Calculations on pyrite-type PdSb2 with MACE-MPA-0 (machine-learned potential) yield a lowest optical phonon at the zone centre (negative if imaginary) of 54.73 cm⁻¹.